Computed values

Calculations on polar orthorhombic (Pca21) ZrO2 with Ce on 6.25% of the cation sites ((001) film at -3% biaxial strain, one quasi-random Zr30Ce2O64 cell, lowest unconstrained path found for polarization reversal in 32 formula units) with r2SCAN+rVV10 (remark: not checked against measurements; the path passes a structure below both polar states) yield a switching barrier of 27.7 meV per formula unit.

With transition-state theory with Eckart tunneling on r2SCAN-D4//ωB97X-D3(BJ), we obtain for the gas-phase protolysis Cu(acac)2 + HCl → Cu(acac)Cl + Hacac (Hacac: acetylacetone (enol), acac: acetylacetonate) (remark: the same calculation in ωB97M-V missed its lab check on rates) a log10 of the rate constant in cm³ molecule⁻¹ s⁻¹ (100 °C, high-pressure limit) of -17.0, a log10 of the rate constant in cm³ molecule⁻¹ s⁻¹ (200 °C, high-pressure limit) of -16.1, a log10 of the rate constant in cm³ molecule⁻¹ s⁻¹ (300 °C, high-pressure limit) of -15.5 and a log10 of the rate constant in cm³ molecule⁻¹ s⁻¹ (400 °C, high-pressure limit) of -15.1.

With ωB97X-D3(BJ), we obtain for gaseous Co(SiCl3)(tmeda)Cl (tmeda: tetramethylethylenediamine) a dipole moment of 10 D.

With r2SCAN + harmonic transition-state theory, we obtain for N hopping between interstitial positions in CuAl<sub>2</sub> [I4/mcm, No. 140] (∥ [001] (fastest axis), P_N<sub>2</sub> = 1 bar, hypothetical dilute solid solution with no compound formed) (remark: not checked against measurements; beyond the dilute limit, so only a formal value) a log10 of the permeability in atoms/(m s) (100 °C) of 13.8, a log10 of the permeability in atoms/(m s) (400 °C) of 15.7 and a log10 of the permeability in atoms/(m s) (800 °C) of 16.7.

Calculations on an O atom (bonded to 1 In, 1 Ga and 2 Zn; 2.84 Å from the defect) at interstitial H (charge -1; as H on metal; nearest metals Zn at 1.7 Å, Zn at 1.7 Å, Ga at 2.8 Å, Zn at 3.0 Å and In at 3.1 Å) in amorphous 5:1:6 indium-gallium-zinc oxide with r2SCAN (remark: such values missed their lab check; a learned potential made the glass; usually not the lowest form at this charge) yield a quadrupole coupling C_Q of ¹⁷O of 1.77 MHz and a field-gradient asymmetry η of 0.80.

Calculations on STHs (O-O peroxide defect, q = +2) in a-In-Ga-O (In/Ga = 2/1) (on atoms at most a few Å from an O site at the VB maximum, starting In–O bond distances 2.02/2.07/2.14 Å) with HISS (remark: a learned potential made the glass; not checked against measurements, and a related check on crystals missed; one site in one model) yield a transition level below conduction band (+2/0) of 1.86 eV and a transition level above valence band (+2/0) of 1.64 eV.

Calculations on the reaction triazole → C2H2N3* + H* (by N-H scission, with the H going to the surface's N; triazole = 1,2,4-triazole) on clean (100) surface of TiN (in-plane cell area 1.16 nm², pressure of the gas 10 Pa) with transition-state theory on rev-vdW-DF2//r2SCAN+rVV10 (remark: this method missed its lab check on sticking probabilities) yield a Arrhenius activation energy of the reaction from the adsorbed state (250 °C) of 0.17 eV, a log10 of the rate constant of the reaction from the adsorbed state in s⁻¹ (250 °C) of 11.3, a log10 of the reverse rate constant in s⁻¹ (250 °C) of 10.2 and a log10 of the forward rate per site in s⁻¹, ignoring the reverse reaction (250 °C) of 4.4.

With r2SCAN, we obtain for wurtzite-type ZnO with calcium substituted on 8.33% of the cation sites ((0001) epitaxial film, +3% biaxial strain, alloy modeled by one Zn<sub>44</sub>Ca<sub>4</sub>O<sub>48</sub> SQS) (remark: not checked against measurements) a static permittivity perpendicular to c (at fixed strain) of 9.37 and a static permittivity along c (at fixed strain) of 10.92.

With HSE06 ΔSCF on r2SCAN geometries, we obtain for an O atom (neighbours Ga at 1.81 Å (which has 4 O), Zn at 2.05 Å (4 O), In at 2.14 Å (6 O)) in amorphous 4:2:3 indium-gallium-zinc oxide (sample 4, generated by quenching, no defect introduced) (remark: not checked against measurements; a learned potential made the glass) a core-level O 1s binding-energy shift (relative to its element's mean in the defect-free film) of -0.24 eV.

With LDA, we obtain for layered hexagonal (held flat) AlN with Ga on 8.33% of the cation sites (stress-free, one quasi-random Al44Ga4N48 cell) (remark: not checked against measurements) an energy relative to the wurtzite phase of 220.7 meV per formula unit.

With r2SCAN+rVV10, we obtain for a free-standing (101) film of 5 cation layers cut from tetragonal (P42/nmc) ZrO2 (indexed on a 3.6 × 3.6 × 5.2 Å cell, at -3% biaxial strain, bare) (remark: not checked against measurements) a mean bond length of O bound to 3 cations (at the surface) of 2.19 Å and a mean bond length of O bound to 4 cations (at the surface) of 2.19 Å.

With HSE06 on r2SCAN geometries, we obtain for an O atom (bonded to 3 In and 1 Ga; 3.89 Å from the defect) at interstitial H (charge -1; as H on metal; nearest metals In at 1.9 Å, In at 1.9 Å, Zn at 2.7 Å, In at 3.2 Å and In at 3.3 Å) in amorphous 3:2:1 indium-gallium-zinc oxide (remark: such values missed their lab check; a learned potential made the glass; usually not the lowest form at this charge) a quadrupole coupling C_Q of ¹⁷O of -1.49 MHz.

With HSE06 (partly with r2SCAN force constants) + T-matrix and Boltzmann transport, we obtain for the Hf vacancy in monoclinic HfO<sub>2</sub> (charge state -4, free-carrier scattering neglected, directionally averaged) (remark: the same calculation in r2SCAN missed its lab check on dopants that give free carriers; the defect's scattering is probably a little low; the change in the bonds probably reaches beyond the atoms calculated; the host's anharmonic force constants fit less well than usual; a lower structure may have been missed; this charge state may not be the stable one) a lattice thermal conductivity at 300 K (1e17 defects/cm³) of 13.0 W/(m K), a lattice thermal conductivity at 300 K (1e18 defects/cm³) of 13.0 W/(m K), a lattice thermal conductivity at 300 K (1e19 defects/cm³) of 12.2 W/(m K), a lattice thermal conductivity at 300 K (1e20 defects/cm³) of 8.48 W/(m K) and a lattice thermal conductivity at 300 K (1e21 defects/cm³) of 3.68 W/(m K).

Calculations on the gas-phase dissociative electron attachment e⁻ + Mo(NtBu)(OH) → Mo(OH) + NtBu⁻ with ωB97M-V//ωB97X-D3(BJ) (remark: not checked against measurements) yield a thermochemical threshold energy at 0 K of 4.46 eV.

With r2SCAN+rVV10//rev-vdW-DF2, we obtain for the surface reaction SiO(ads) → O(ads) + Si(ads) on Mo(321) (remark: the same calculation in rev-vdW-DF2 missed its lab check; the barrier may be too low, as DFT didn't follow the whole path) an activation barrier from the adsorbed reactant of 0.51 eV and an energy of the transition state relative to the gas-phase reactant of -4.58 eV.

Calculations on the tetragonal P42/nmc phase of ZrO<sub>2</sub> with Y (6.25% of cation sites) and Si (3.12% of cation sites), charge-balanced by vacancies on 1.56% of the O sublattice (zero stress, one Zr<sub>29</sub>Y<sub>2</sub>SiO<sub>63</sub> special quasirandom structure (SQS)) with LDA (remark: not checked against measurements) yield a shortest edge of the pseudocubic cell of 5.055 Å, a middle edge of the pseudocubic cell of 5.055 Å and a longest edge of the pseudocubic cell of 5.098 Å.